1. Co(0001) with adsorbed CH3C(O)NC: rev-vdW-DF2 total net Bader charge summed over the adsorbate atoms -0.79 e, ΔΦ upon adsorption (1 adsorbate per 0.85 nm²) -0.55 eV, upper end of the adsorbate's harmonic vibrational spectrum 3070 cm⁻¹
2. Ni(CH2CHCH)Cp adsorbed on Ni(111): rev-vdW-DF2 total net Bader charge summed over the adsorbate atoms -0.39 e, ΔΦ upon adsorption (1 adsorbate per 0.85 nm²) -1.21 eV, upper end of the adsorbate's harmonic vibrational spectrum 3151 cm⁻¹
3. Si2H6 adsorbed on amorphous InGaZnO4 with 6.9 OH per nm², coverage 0.86 per nm², intact: r2SCAN+rVV10 (remark: one small patch, and a learned potential made the glass; the surface is metastable, as it has a lower form; at best metastable, as a reacted form is lower in r2SCAN+rVV10; some Bader basins are ill defined) q_ads (Bader, net) 0.02 e
4. additional H adatom on Mo(110) already carrying 10.7 H atoms/nm², slab area 1.12 × 10⁻¹⁴ cm² per cell: rev-vdW-DF2 total net Bader charge summed over the adsorbate atoms -0.44 e, adsorbate-induced work function change 0.00 eV, upper end of the adsorbate's harmonic vibrational spectrum 1257 cm⁻¹
5. (2,4-dimethylpentadienyl)(ethylcyclopentadienyl)ruthenium adsorbed on bare W(110), intact molecule, surface coverage 0.88 nm^-2: r2SCAN+rVV10 (remark: partly dissociated, with a bond stretched by over 18%) q_ads (Bader, net) -1.96 e, work function shift upon adsorption -1.81 eV
6. H2O2 adsorbed on Si0.5Ge0.5(100)-(2×1), with one H on each dimer atom, coverage 0.82 per nm², intact: r2SCAN+rVV10 (remark: one random arrangement of the alloy; at best metastable, as a reacted form is lower in r2SCAN+rVV10) q_ads (Bader, net) -0.05 e, vacuum-level change caused by the adsorbate 0.09 eV
7. Si2H6/β-Ga2O3(010) (clean surface), intact molecule, surface coverage 0.73 nm^-2: r2SCAN+rVV10 (remark: the surface is metastable, as it has a lower form; at best metastable, as a reacted form is lower in r2SCAN+rVV10; some Bader basins are ill defined) q_ads (Bader, net) 0.15 e
8. Zr(NMe2)4 adsorbed on bare monoclinic HfO2(-111), intact molecule, surface coverage 0.76 nm^-2: r2SCAN+rVV10 q_ads (Bader, net) 0.09 e, vacuum-level change caused by the adsorbate -0.64 eV
9. tBuNH2 adsorbed on α-cristobalite SiO2(101) with 4.9 single silanols per nm², intact molecule, surface coverage 0.61 nm^-2: r2SCAN+rVV10 q_ads (Bader, net) 0.12 e, vacuum-level change caused by the adsorbate -0.44 eV
10. HNMe2 adsorbed on bare β-Si3N4(0001), intact molecule, surface coverage 0.67 nm^-2: r2SCAN+rVV10 (remark: the surface is metastable, as it has a lower form) q_ads (Bader, net) -0.01 e, vacuum-level change caused by the adsorbate -0.83 eV
11. Ru(EtCp)2 adsorbed on Ru(0001) precovered with 5.0 H per nm², slab area 1.59 × 10⁻¹⁴ cm² per cell: rev-vdW-DF2 (remark: the search may have missed a lower arrangement of the layer) total net Bader charge summed over the adsorbate atoms 0.05 e, adsorbate-induced work function change -1.31 eV, upper end of the adsorbate's harmonic vibrational spectrum 3148 cm⁻¹
12. atomic H on acac-precovered Rh(111) (2.5 acac/nm²), 1.57 nm² cell, acac: acetylacetonate: rev-vdW-DF2 total net Bader charge summed over the adsorbate atoms -0.16 e, adsorbate-induced work function change -0.01 eV, upper end of the adsorbate's harmonic vibrational spectrum 1186 cm⁻¹
13. Sr(C5Me5)2 adsorbed on bare Cu(111), intact molecule, surface coverage 0.67 nm^-2: r2SCAN+rVV10 q_ads (Bader, net) 0.06 e, work function shift upon adsorption -1.23 eV
14. SiCl4 on Si(100)-(2×1) bearing an OH–H pair on every dimer in the same-side (non-alternating) arrangement along the row, intact molecule, surface coverage 0.85 nm^-2: r2SCAN+rVV10 q_ads (Bader, net) 0.00 e, vacuum-level change caused by the adsorbate -0.02 eV
15. AlH(CH3)2I(ads) on Al3Sc(111) with Al/Sc termination: rev-vdW-DF2 (remark: some starts fell apart, so it may be short-lived) total net Bader charge summed over the adsorbate atoms -0.86 e, ΔΦ upon adsorption (1 adsorbate per 1.16 nm²) -0.04 eV, upper end of the adsorbate's harmonic vibrational spectrum 3007 cm⁻¹
16. SiCl3 bound to hydroxylated α-Al2O3(0001), areal density of bridging OH 15.3/nm², intact molecule, surface coverage 0.73 nm^-2: r2SCAN+rVV10 (remark: a bond of the surface opens) q_ads (Bader, net) 0.03 e, vacuum-level change caused by the adsorbate 1.36 eV, absolute Hirshfeld spin moment of the adsorbate 0.91 Bohr magnetons
17. WCl5 adsorption complex on an isolated two-dimensional MoS2 single layer, intact molecule, surface coverage 0.72 nm^-2: r2SCAN+rVV10 q_ads (Bader, net) -0.02 e, vacuum-level change caused by the adsorbate -0.12 eV, absolute Hirshfeld spin moment of the adsorbate 0.99 Bohr magnetons
18. adsorbed CHCC on Al-terminated Al3Ti(110): rev-vdW-DF2 total net Bader charge summed over the adsorbate atoms -3.03 e, ΔΦ upon adsorption (1 adsorbate per 1.4 nm²) -0.01 eV, upper end of the adsorbate's harmonic vibrational spectrum 2953 cm⁻¹
19. CH2NCH* on the Mo/N-terminated β-Mo2N(001) surface: rev-vdW-DF2 (remark: the program warned about an electronic state) total net Bader charge summed over the adsorbate atoms -1.09 e, ΔΦ upon adsorption (1 adsorbate per 1.08 nm²) -0.07 eV, upper end of the adsorbate's harmonic vibrational spectrum 3088 cm⁻¹
20. adsorbed HfCl4 on clean Cu2O(111), intact molecule, surface coverage 0.81 nm^-2: r2SCAN+rVV10 (remark: partly dissociated, with a bond stretched by over 18%; the gap nearly closes, so it's sensitive to the cell and method; a bond of the surface opens) q_ads (Bader, net) 0.05 e, vacuum-level change caused by the adsorbate 1.19 eV
21. acetic acid adsorbed on 4H-SiC(0001), with one OH on each top Si atom, intact molecule, surface coverage 1.02 nm^-2: r2SCAN+rVV10 (remark: an idealized termination) q_ads (Bader, net) -0.01 e, vacuum-level change caused by the adsorbate -0.26 eV
22. NH3 adsorbed on bare anatase TiO2(001), coverage 0.78 per nm², intact: r2SCAN+rVV10 (remark: the real surface's reconstruction is left out; a bond of the surface opens) q_ads (Bader, net) 0.13 e, vacuum-level change caused by the adsorbate -0.14 eV
23. cyclo[CH2CH2CH2CH2CH] adsorbed on N-terminated ε-TaN(10-11): rev-vdW-DF2 total net Bader charge summed over the adsorbate atoms -0.47 e, ΔΦ upon adsorption (1 adsorbate per 1.12 nm²) -0.62 eV, upper end of the adsorbate's harmonic vibrational spectrum 3005 cm⁻¹
24. Ir(211) with adsorbed CC(O)O: rev-vdW-DF2 total net Bader charge summed over the adsorbate atoms -0.88 e, ΔΦ upon adsorption (1 adsorbate per 1.09 nm²) 0.48 eV, upper end of the adsorbate's harmonic vibrational spectrum 1738 cm⁻¹
25. SiHI adsorbed on the Si-terminated (112) surface of tetragonal MoSi2: rev-vdW-DF2 total net Bader charge summed over the adsorbate atoms 0.00 e, ΔΦ upon adsorption (1 adsorbate per 1.24 nm²) 0.18 eV, upper end of the adsorbate's harmonic vibrational spectrum 2110 cm⁻¹
26. Ti(N(CH3)2)Cp adsorbed on N/Ti-terminated TiN(100): rev-vdW-DF2 total net Bader charge summed over the adsorbate atoms 0.04 e, ΔΦ upon adsorption (1 adsorbate per 1.07 nm²) -0.02 eV, upper end of the adsorbate's harmonic vibrational spectrum 3150 cm⁻¹
27. Al(CH3)2Cl2 adsorbed on Al-terminated RuAl(100): rev-vdW-DF2 total net Bader charge summed over the adsorbate atoms -1.24 e, ΔΦ upon adsorption (1 adsorbate per 1.07 nm²) 0.38 eV, upper end of the adsorbate's harmonic vibrational spectrum 3013 cm⁻¹
28. Al(N(CH3)2)(acac) adsorbed on Al/Ni-terminated NiAl(110), acac: acetylacetonate: rev-vdW-DF2 total net Bader charge summed over the adsorbate atoms 0.44 e, ΔΦ upon adsorption (1 adsorbate per 1.64 nm²) -1.06 eV, upper end of the adsorbate's harmonic vibrational spectrum 3119 cm⁻¹
29. atomic Si adsorbed on Ni/Si-terminated NiSi(111) precovered with 2.6 Si per nm², slab area 1.54 × 10⁻¹⁴ cm² per cell: rev-vdW-DF2 total net Bader charge summed over the adsorbate atoms 0.12 e, adsorbate-induced work function change 0.02 eV, upper end of the adsorbate's harmonic vibrational spectrum 234 cm⁻¹
30. SiCl2CH3 on Si-terminated HfSi(210) (b < c < a setting): rev-vdW-DF2 total net Bader charge summed over the adsorbate atoms -0.74 e, ΔΦ upon adsorption (1 adsorbate per 1.07 nm²) 0.00 eV, upper end of the adsorbate's harmonic vibrational spectrum 3033 cm⁻¹
31. acac adsorbed on Co/Si-terminated CoSi2(110), acac: acetylacetonate: rev-vdW-DF2 total net Bader charge summed over the adsorbate atoms -2.19 e, ΔΦ upon adsorption (1 adsorbate per 1.21 nm²) -0.50 eV, upper end of the adsorbate's harmonic vibrational spectrum 3040 cm⁻¹
32. HCl adsorbed on the Cl-precovered Al-terminated θ-CuAl2(001) surface (5.5 Cl atoms/nm²), slab area 1.46 × 10⁻¹⁴ cm² per cell: rev-vdW-DF2 (remark: an adsorbed state may be short-lived) total net Bader charge summed over the adsorbate atoms -0.03 e, adsorbate-induced work function change 0.05 eV, upper end of the adsorbate's harmonic vibrational spectrum 2492 cm⁻¹